Calculated properties

amorphous Ta2O5 with 4.7×10¹⁴ OH/cm², reaction MoCl5 → MoCl4* + Cl* at a full inhibitor layer of aniline (bound by aniline + OH* → C6H6N* + H2O; 3.9 per nm²), less one molecule per cell,, 1.27 nm² cell, gas at 10 Pa
functional: transition-state theory on HSE06-D3(BJ)//r²SCAN+rVV10
remark: not checked against measurements; a product has no bond to the surface, and might desorb; an unconfirmed saddle; one patch of a glass that a learned potential made; the adsorbed precursor is ionized, so this holds only at about one per cell; the product can fall back, so it assumes a further step that takes 1 s; the slab has a lower form; with estimated vibrations
log10(r_net / s⁻¹) per site at 250 °C, competing reactions neglected: -4.3
log10(r_net / s⁻¹) per site at 400 °C, competing reactions neglected: -6.2
log10(r_net / s⁻¹) per site at 550 °C, competing reactions neglected: -7.5

amorphous SiO2 with 4.1×10¹⁴ OH/cm², reaction O-H* + Hf(NMe2)4 → O-Hf(NMe2)3* + HNMe2 (Hf(NMe2)4 = tetrakis(dimethylamido)hafnium) at a full inhibitor layer of 1,2,4-triazole (bound by triazole + OH* → C2H2N3* + H2O; 3.4 per nm²), 1.45 nm² cell, gas at 10 Pa
functional: transition-state theory on ωB97M-V//r²SCAN+rVV10
remark: not checked against measurements; a higher saddle may lie on the way; an unconfirmed saddle; one patch of a glass that a learned potential made; other bonds change too; the slab has a lower form; with estimated vibrations
log10(r_net / s⁻¹) per site at 150 °C, competing reactions neglected: -1.7
log10(r_net / s⁻¹) per site at 250 °C, competing reactions neglected: -2.3
log10(r_net / s⁻¹) per site at 350 °C, competing reactions neglected: -2.7

amorphous Si3N4 with 4.3 NH2 and 4.3 NH per nm², reaction [C6H5S]* + MoO2Cl2 → Cl* + [C6H5S]MoO2Cl at a full inhibitor layer of benzenethiol (bound by PhSH + NH2* → C6H5S* + NH3; 3.4 per nm²), 1.16 nm² cell, gas at 10 Pa
functional: transition-state theory on rev-vdW-DF2//r²SCAN+rVV10
remark: not checked against measurements; its edge-sharing tetrahedra may be unusually reactive; one patch of a glass that a learned potential made; the slab has a lower form; with estimated vibrations
log10(r_net / s⁻¹) per site at 250 °C, competing reactions neglected: -11.9
log10(r_net / s⁻¹) per site at 400 °C, competing reactions neglected: -9.5
log10(r_net / s⁻¹) per site at 550 °C, competing reactions neglected: -8.0

bare cobalt(0001), reaction C4H9S* → C4H9* + S* at a full inhibitor layer of butanethiol (bound by BuSH → C4H9S* + ½ H2; 6.1 per nm²), 1.47 nm² cell
functional: transition-state theory on rev-vdW-DF2//r²SCAN+rVV10
remark: r2SCAN+rVV10 missed its lab check on layers' densities and losses; other bonds change too; the product can fall back, so it assumes a further step that takes 1 s; the products may lie far above their lowest places
log10(r_net / s⁻¹) per site at 150 °C, competing reactions neglected: -10.4
log10(r_net / s⁻¹) per site at 250 °C, competing reactions neglected: -8.4
log10(r_net / s⁻¹) per site at 350 °C, competing reactions neglected: -7.1
log10(r_net / s⁻¹) per site at 450 °C, competing reactions neglected: -6.1

pristine TiN(100), reaction [C6H6N]* + MoOF4 → F* + [C6H6N]MoOF3* at a full inhibitor layer of aniline (bound by aniline → C6H6N* + ½ H2; 4.5 per nm²), 1.78 nm² cell, gas at 10 Pa
functional: transition-state theory on optB88-vdW//r²SCAN+rVV10
remark: not checked against measurements; from a constrained structure, not a true saddle; in the adsorbed product the ligand only bridges to the surface; other bonds change too; the adsorbed precursor is ionized, so this holds only at about one per cell; the top may be a constrained point on the way into the layer; with estimated vibrations
log10(r_net / s⁻¹) per site at 250 °C, competing reactions neglected: -7.6
log10(r_net / s⁻¹) per site at 400 °C, competing reactions neglected: -5.9
log10(r_net / s⁻¹) per site at 550 °C, competing reactions neglected: -4.7

amorphous HfO2 with 6.7 OH per nm², reaction O-H* + Hf(MeCp)2Me(OMe) → O-Hf(MeCp)2(OMe)* + CH4 (Hf(MeCp)2Me(OMe) = methoxo(methyl)bis(methylcyclopentadienyl)hafnium) at a full inhibitor layer of (dimethylamino)trimethylsilane (bound by SiMe3(NMe2) + H* → SiC3H9* + C2H7N; 2.5 per nm²), 1.19 nm² cell, gas at 10 Pa
functional: transition-state theory on r²SCAN+rVV10
remark: not checked against measurements; a spectator ligand has slipped on or left its metal; a surface atom is drawn up, over an unknown barrier; one patch of a glass that a learned potential made; with estimated vibrations
log10(r_net / s⁻¹) per site at 150 °C, competing reactions neglected: -27.3
log10(r_net / s⁻¹) per site at 250 °C, competing reactions neglected: -23.0
log10(r_net / s⁻¹) per site at 350 °C, competing reactions neglected: -20.1

amorphous Al2O3 with 7.2×10¹⁴ OH/cm², reaction MoCl5 → MoCl4* + Cl* at a full inhibitor layer of hexanethiol (bound by HexSH + OH* → C6H13S* + H2O; 4.5 per nm²), 1.11 nm² cell, gas at 10 Pa
functional: transition-state theory on optB88-vdW//r²SCAN+rVV10
remark: not checked against measurements; a higher saddle may lie on the way; a surface atom is drawn up, over an unknown barrier; an unconfirmed saddle; one patch of a glass that a learned potential made; the product can fall back, so it assumes a further step that takes 1 s; the slab has a lower form; with estimated vibrations
log10(r_net / s⁻¹) per site at 250 °C, competing reactions neglected: -23.9
log10(r_net / s⁻¹) per site at 400 °C, competing reactions neglected: -21.7
log10(r_net / s⁻¹) per site at 550 °C, competing reactions neglected: -20.2

amorphous TiO2 with 4.1×10¹⁴ OH/cm², reaction [C4H9O3P]H* + MoCl5 → [C4H9O3P]MoCl4* + HCl at a full inhibitor layer of butylphosphonic acid (bound by BuPO3H2 + OH* → PC4H10O3* + H2O; 3.4 per nm²), 1.46 nm² cell, gas at 10 Pa
functional: transition-state theory on optB88-vdW//r²SCAN+rVV10
remark: not checked against measurements; from a constrained structure, not a true saddle; one patch of a glass that a learned potential made; the products lie above the transition state; with estimated vibrations
log10(r_net / s⁻¹) per site at 250 °C, competing reactions neglected: 0.2
log10(r_net / s⁻¹) per site at 400 °C, competing reactions neglected: 0.4
log10(r_net / s⁻¹) per site at 550 °C, competing reactions neglected: 0.3

2×1-reconstructed Si(100) with both atoms of each dimer terminated by one H apiece, reaction H2 → H* + H* (opening one of the surface's Si-Si bonds), 1.18 nm² cell, gas at 10 Pa
functional: transition-state theory on r²SCAN+rVV10
remark: this method missed its lab check on barriers
log10(r_net / s⁻¹) per site at 150 °C, competing reactions neglected: -26.9
log10(r_net / s⁻¹) per site at 250 °C, competing reactions neglected: -21.1
log10(r_net / s⁻¹) per site at 350 °C, competing reactions neglected: -17.2
log10(r_net / s⁻¹) per site at 450 °C, competing reactions neglected: -14.4

Cu2O(100) with 5.6 bridging OH/nm² (model of native copper oxide), reaction Mo(NMe2)4 → Mo(NMe2)3* + NMe2* (with further changes of bonds; Mo(NMe2)4 = tetrakis(dimethylamido)molybdenum), 1.43 nm² cell, gas at 10 Pa
functional: transition-state theory on r²SCAN+rVV10
remark: this method missed its lab check on sticking probabilities; a lower path may exist; its electronic state is in doubt; other bonds change too; the product can fall back, so it assumes a further step that takes 1 s; with estimated vibrations
log10(r_net / s⁻¹) per site at 150 °C, competing reactions neglected: 0.6
log10(r_net / s⁻¹) per site at 250 °C, competing reactions neglected: -1.3
log10(r_net / s⁻¹) per site at 350 °C, competing reactions neglected: -3.7
log10(r_net / s⁻¹) per site at 450 °C, competing reactions neglected: -5.5

bare molybdenum(110), reaction Mo(MeCp)(CO)2(NO) → O* + C8H7MoNO2* (Mo(MeCp)(CO)2(NO) = dicarbonyl(methylcyclopentadienyl)(nitrosyl)molybdenum) at a full inhibitor layer of acetic acid (bound by AcOH → C2H3O* + O* + ½ H2; 3.9 per nm²), less one molecule per cell,, 1.54 nm² cell, gas at 10 Pa
functional: transition-state theory on rev-vdW-DF2//r²SCAN+rVV10
remark: not checked against measurements; an unconfirmed saddle; with estimated vibrations
log10(r_net / s⁻¹) per site at 150 °C, competing reactions neglected: 4.2
log10(r_net / s⁻¹) per site at 250 °C, competing reactions neglected: 4.2
log10(r_net / s⁻¹) per site at 350 °C, competing reactions neglected: 4.1

a-Si2N2O (NH2: 1.7 nm⁻², OH: 3.4 nm⁻², NH: 3.4 nm⁻²), reaction N-H* + PH3 → N-PH2* + H2, 1.18 nm² cell, gas at 10 Pa
functional: transition-state theory on rev-vdW-DF2//r²SCAN+rVV10
remark: this method missed its lab check on sticking probabilities; its edge-sharing tetrahedra may be unusually reactive; one patch of a glass that a learned potential made; the slab has a lower form
log10(r_net / s⁻¹) per site at 150 °C, competing reactions neglected: -22.7
log10(r_net / s⁻¹) per site at 250 °C, competing reactions neglected: -18.4
log10(r_net / s⁻¹) per site at 350 °C, competing reactions neglected: -15.4
log10(r_net / s⁻¹) per site at 450 °C, competing reactions neglected: -13.3

hydroxylated monoclinic ZrO2(-111) with 4.5 bridging OH nm⁻², reaction Mo(CO)6 → Mo(CO)5* + CO, 1.33 nm² cell, gas at 10 Pa
functional: transition-state theory on r²SCAN+rVV10
remark: this method missed its lab check on sticking probabilities
log10(r_net / s⁻¹) per site at 150 °C, competing reactions neglected: -5.0
log10(r_net / s⁻¹) per site at 250 °C, competing reactions neglected: -4.2
log10(r_net / s⁻¹) per site at 350 °C, competing reactions neglected: -3.6
log10(r_net / s⁻¹) per site at 450 °C, competing reactions neglected: -3.1

bare tungsten(110), reaction MoCl5 → MoCl4* + Cl* at a full inhibitor layer of benzotriazole (bound by benzotriazole → C6H5N3*; 2.0 per nm²), less one molecule per cell,, 1.48 nm² cell, gas at 10 Pa
functional: transition-state theory on rev-vdW-DF2//r²SCAN+rVV10
remark: not checked against measurements; the product can fall back, so it assumes a further step that takes 1 s; with estimated vibrations
log10(r_net / s⁻¹) per site at 250 °C, competing reactions neglected: -0.5
log10(r_net / s⁻¹) per site at 400 °C, competing reactions neglected: -0.2
log10(r_net / s⁻¹) per site at 550 °C, competing reactions neglected: 0.0

bare ruthenium(0001), reaction Ru(tmm)(CO)3 → C7H5O3Ru* + H* (by C-H scission; Ru(tmm)(CO)3 = tricarbonyl(trimethylenemethane)ruthenium) at a full inhibitor layer of ethanethiol (bound by EtSH → C2H5S* + ½ H2; 6.3 per nm²), less one molecule per cell,, 1.57 nm² cell, gas at 10 Pa
functional: transition-state theory on r²SCAN+rVV10
remark: not checked against measurements; an unconfirmed saddle; assumes that the H is carried off; the inhibitors move aside, over an unknown barrier; with estimated vibrations
log10(r_net / s⁻¹) per site at 150 °C, competing reactions neglected: -20.9
log10(r_net / s⁻¹) per site at 250 °C, competing reactions neglected: -17.2
log10(r_net / s⁻¹) per site at 350 °C, competing reactions neglected: -14.6

bare copper(111), reaction RuO4 → RuO3* + O* at a full inhibitor layer of trichloro(propyl)silane (bound by Si(nPr)Cl3 → SiC3H7Cl2* + Cl*; 2.0 per nm²), less one molecule per cell,, 1.48 nm² cell, gas at 10 Pa
functional: transition-state theory on r²SCAN+rVV10
remark: not checked against measurements; the inhibitors move aside, over an unknown barrier; the product can fall back, so it assumes a further step that takes 1 s; with estimated vibrations
log10(r_net / s⁻¹) per site at 150 °C, competing reactions neglected: -6.2
log10(r_net / s⁻¹) per site at 250 °C, competing reactions neglected: -4.9
log10(r_net / s⁻¹) per site at 350 °C, competing reactions neglected: -4.0